crystal; symmetry; theory; mixing energy relative to KBa2BiO and KBa2SbO in the P4/mmm structure [meV/atom]
Ba6Bi2K3O3Sb; C2/m, #12; DFT-HSE06; 0.373